DFT results

| Formula | Space group | Case | Theory | Remark | Surface energy per unit area [J/m2] |
|---|---|---|---|---|---|
| Au3Ga2Al | Pmmn | (001) surface, 15.7 Å film | PBEsol | - | 0.9 |
| Ca2RuH6 | #225 | (111) surface plane, 4.1 Å thick film | HSE12s | doubtful: it includes the strain energy of another functional's geometry | 0.6 |
| TaPt2 | Immm | (010) surface, 9.8 Å film | PET-MAD-S 1.6 (machine-learned potential) | - | 2.9 |
| CaAg2Ge2 | I4/mmm | (100) surface, 6.4 Å film | PET-OMAD-S (machine-learned potential) | - | 0.9 |
| Ca2MgRh3 | #194 | (10-10) surface plane, 9.5 Å thick film | r2SCAN+rVV10 | - | 1.5 |
| HfMoN2 | #62 | (010) surface plane, 4.5 Å thick film | HSE06 | doubtful: it includes the strain energy of another functional's geometry | 2.5 |
| Na4OI2 | I4/mmm | (100) surface, 4.6 Å film | HISS | doubtful: it includes the strain energy of another functional's geometry | 0.3 |
| MgCd2Sn2Se5 | #160 | (11-20) surface plane, 6.1 Å thick film | r2SCAN | doubtful: it includes the strain energy of another functional's geometry | 0.5 |
| RuCu2Al3 | #123 | (101) surface plane, 14.2 Å thick film | r2SCAN | - | 2.1 |
| ordered Mg0.4Cd0.6Te | #160 | (11-20) surface plane, 4.6 Å thick film | PET-OMAD-S (machine-learned potential) | - | 0.3 |
| Sr4Mg5La | P4/mmm | (110) surface, 11.5 Å film | PET-OMat-S (machine-learned potential) | - | 0.5 |
| SrAg2Te2 | #164 | (11-20) surface plane, 9.3 Å thick film | vdW-DF-C09 | doubtful: it includes the strain energy of another functional's geometry | 0.5 |
| ZrPd2Au | #139 | (100) surface plane, 6.0 Å thick film | PBEsol | - | 2.1 |
| MgSO4 | #141 | (110) surface plane, 11.6 Å thick film | LAK | doubtful: it includes the strain energy of another functional's geometry | 0.6 |
| Nb2W | I4/mmm | (001) surface, 9.7 Å film | SG4 | - | 2.9 |
| PtSeTe | #12 | (010) surface plane, 6.0 Å thick film | PBEsol | - | 0.9 |
| BaTlAs | #156 | (11-20) surface plane, 4.6 Å thick film | optB88-vdW | doubtful: it includes the strain energy of another functional's geometry | 0.6 |
| ScBiS3 | P21/m | (100) surface, 6.1 Å film | r2SCAN+SOC | doubtful: it includes the strain energy of another functional's geometry | 0.4 |
| orthorhombic LaYO3 | - | (100) surface plane, 6.0 Å thick film | HSE06 | - | 1.0 |
| CoRhF6 | #148 | (11-20) surface plane, 7.4 Å thick film | r2SCAN | doubtful: the reference from which the result counts may be unsound | 0.8 |
| Sc2HfGe2 | #127 | (100) surface plane, 14.2 Å thick film | r2SCAN | - | 1.9 |
| PtNi8 | #139 | (100) surface plane, 3.7 Å thick film | PET-OMat-S (machine-learned potential) | - | 2.2 |
| Rb2CdSbH | #11 | (010) surface plane, 7.1 Å thick film | PET-OMat-S (machine-learned potential) | - | 0.2 |
| Sn2MnTe4 | #12 | (100) surface plane, 13.5 Å thick film | r2SCAN | doubtful: it includes the strain energy of another functional's geometry | 0.2 |
| MnFe2Ni3 | #38 | (010) surface plane, 6.9 Å thick film | HSE06 | doubtful: it includes the strain energy of another functional's geometry | 1.7 |
| Sr3Pd2Sn3 | #12 | (010) surface plane, 9.3 Å thick film | HSE12s | doubtful: it includes the strain energy of another functional's geometry | 0.9 |
| InGa2Sn | #129 | (100) surface plane, 7.4 Å thick film | LDA | doubtful: it includes the strain energy of another functional's geometry | 0.5 |
| SrGaP | #62 | (100) surface plane, 10.8 Å thick film | r2SCAN+rVV10 | - | 1.1 |
| YZr4N4 | #87 | (001) surface plane, 4.5 Å thick film | mBEEF | doubtful: it includes the strain energy of another functional's geometry | 1.3 |
| Cu2HgSiSSe3 | #8 | (010) surface plane, 12.0 Å thick film | HSE06 | - | 0.4 |
| FeCr2S4 | #12 | (001) surface plane, 15.3 Å thick film | CHGNet 0.3.0 (machine-learned potential) | - | 1.3 |
| ZrNb2C2 | Immm | (100) surface, 8.1 Å film | HSE06 | doubtful: it includes the strain energy of another functional's geometry | 3.4 |